Computed values

crystal & space group & method & mean electron mass [electron masses] & observed \\
\hline
InTe & P-6m2 & SCAN & 0.08 & InTe (tetragonal, I4/mcm): electron mass 0.09 m_e \\